First-principles data

tetragonal niobium oxide phosphate (NbPO5) (space group P4/nmm), (100) face, d_slab = 16.1 Å; PBE0@PBE; electron affinity: 4.13 eV